Formula & Symmetry & System & Functional & Remark & Result \\
\hline
CuMg3Sr & P2_1/m, No. 11 & (001) facet, 13.7 Å thick layer & DFT-HSE06 & - & work function 3.6 eV \\
BaLaNiO6Ru & I-4, No. 82 & - & r2SCAN0 & - & calculated widest gap near the Fermi level 3.529 eV; calculated gap between filled and empty levels 3.529 eV; largest spin moment on one atom 1.913 μB \\
PtN2 (platinum pernitride) & Pa-3, No. 205 & bromine incorporated on the platinum sublattice (Br_Pt), on 1 of 8 sublattice sites & DFT-PBEsol & - & substitution energy 5.7 eV \\
Cs3O4Re & I-42m, No. 121 & (100) facet, 10.1 Å thick layer & DFT-HSE06 & - & calculated smallest direct gap 1.941 eV \\
LiAuH2 & R-3m & (11-20) surface, 14.1 Å film & HSE12 & doubtful: the k-points may have missed a band edge, or a crossing of bands & calculated smallest direct gap 1.996 eV \\
AgBS2 & - & (100)-cut slab, ~13 Å thick, indexed on the ordered crystal's axes, outermost S replaced by Te & SCAN+rVV10 & - & calculated smallest direct gap 1.410 eV \\
SSeSn & Pc, No. 7 & - & r2SCAN+D3(BJ) & - & density 4.317 g/cm³; mean distance to the nearest neighbour 2.459 Å; lattice constant a 6.289 Å; lattice constant b 8.833 Å; lattice constant c 6.471 Å; β of the conventional cell 100.5 ° \\
In2Ga6AsPBi6 & Imm2 & - & TM & doubtful: it includes the strain energy of another functional's geometry & energy of formation 0.1 eV per atom \\
HfZr3Ti4N4 & Pm & neutral N vacancy (next to 5 Ti and 1 Zr), 24-atom cell & DFT-r2SCAN & - & density of states within about 0.4 eV of the Fermi level 0.563 states/eV per atom \\
CuAgZnSiSe2Te2 & C2 & - & DFT-HSE06 & - & calculated band gap 0.9 eV \\
Al5Co4Ir & Cmmm, No. 65 & - & PET-OMat-S (machine-learned potential) & - & energy of formation -0.7 eV per atom \\
Al2CaZn4 & I4/mmm, No. 139 & neutral calcium vacancy (V_Ca), 28-site supercell & vdW-DF-cx & - & density of states within about 0.4 eV of the Fermi level 0.332 states/eV per atom \\
NpOSe & P4/nmm, No. 129 & (100) facet, 9.5 Å thick layer & DFT-r2SCAN & doubtful & work function 4.8 eV \\
BaNiO2 & P3_121, No. 152 & - & LDA+U & - & net moment 0.5 μB per atom \\
ZrTi4Co & P4/mmm & (110) surface, 6.3 Å film & DFT-HSE06 & - & calculated band gap 0.0 eV \\
Nb7Rh & R-3m, No. 166 & - & TM & - & density of states within about 0.4 eV of the Fermi level 0.914 states/eV per atom \\